DFT results

Within DFT (r2SCAN), WRh [P4/mmm] is found to have a calculated band gap of 0.0 eV. Experimentally, WRh (phase not stated) has a band gap of 0 eV (a metal, no gap).
Within DFT (PBE), WIn2B2 [Imm2] is found to have a calculated band gap of 0.0 eV.
Ga2AlAs3 [C222] was studied in PBE0@PBE, where its calculated band gap equals 1.9 eV.
ordered Hf0.5Ti0.5O2 [P4/nbm] was studied in hybrid DFT (HSE06), where its calculated band gap equals 4.6 eV. As measured, Hf0.5Ti0.5O2 (orthorhombic, Pbcn) has an optical gap of 3.42 eV (film, as deposited, indirect allowed transition, XPS Hf:Ti 0.48:0.52, optical absorption).
Within HSE06@PBE, In3P2As [I-4m2] is found to have a calculated band gap of 1.1 eV.
Mg2SSe [R-3m] (+2.4% biaxial strain in the (11-20) plane) was studied in DFT (LDA), where its calculated band gap equals 1.6 eV.
NbZr2TiSi8 [Amm2] was studied in LAK, where its calculated band gap equals 0.0 eV.
antifluorite Mg2C (uniaxial [001] strain of -3.6%) was studied in PBE0@PBE, where its calculated band gap equals 1.9 eV.
KNb4O5F [P4/mmm] (+5.4% shear strain between [100] and [001]) was studied in r2SCAN+rVV10, where its calculated band gap equals 0.0 eV.
Within PBE0@PBE, Ag2ClBr [R-3m] (+3% biaxial strain in the (0001) plane) is found to have a calculated band gap of 2.8 eV.
Within hybrid DFT (HSE06), cubic ZrO2 [Fm-3m] is found to have a calculated band gap of 5.1 eV. When it is measured, the band gap is 5.8 eV (cubic fluorite, indirect).
α-quartz GeO2 was studied in PBE0, where its calculated band gap equals 5.8 eV. As measured, GeO2 (P3221) has a band gap of 6.6 eV (hexagonal, quartz type).
Within HSE06@PBE, H2SeO3 [P1] is found to have a calculated band gap of 6.0 eV.
kyanite (Al2SiO5) was studied in DFT (PBEsol), where its calculated band gap equals 5.5 eV. When it is measured, the band gap is 9.4 eV (kyanite, 300 K, normal-incidence specular reflectance).
Within vdW-DF-cx, KLaHf2O6 [Pmm2] is found to have a calculated band gap of 3.5 eV.
ordered La4N2Te1.5Se1.5 [Pm] was studied in PBE0@PBE, where its calculated band gap equals 2.1 eV.